DFT results

optB88-vdW//rev-vdW-DF2 gives Ru(cyclo[CCHCHCHCH]) adsorbed on Ru(0001) (remark: the same calculation in rev-vdW-DF2 missed its lab check) a formation energy (against Ru(s), CH4(g) and H2(g)) of 5.46 eV. RPBE//rev-vdW-DF2 gives atomic Mo adsorbed on Mo(110) precovered with 4.5 CN per nm² (periodic surface cell of 1.12 square nanometres) (remark: the same calculation in rev-vdW-DF2 missed its lab check on clean surfaces) a formation energy (against Mo(s)) of 0.47 eV and a change in adsorption energy from the clean surface (positive if weaker) of -0.52 eV. HISS gives the O-site N dopant in low-density a-InGaZnO4 (4.75 g/cc) (O site with initial bond lengths O–Zn 1.95, 2.00, 2.05 Å and O–In 2.06 Å, Fermi level at the CBM, chemical potentials from ½N2 and ½O2) (remark: a learned potential made the glass; not checked against measurements, and a related check on crystals missed; a single hole may be bound too weakly; one site in one model) a formation energy (charge 0) of 5.08 eV. RPBE//rev-vdW-DF2 gives RhCl(CO) adsorbed on Rh(211) with a precoverage of 5.6 CO nm⁻² (periodic surface cell of 1.07 square nanometres) (remark: the same calculation in rev-vdW-DF2 missed its lab check on clean surfaces; an adsorbed state may be short-lived) a formation energy (against Rh(s), CH4(g), H2O(g), HCl(g) and H2(g)) of 1.66 eV and a change in adsorption energy from the clean surface (positive if weaker) of 1.23 eV.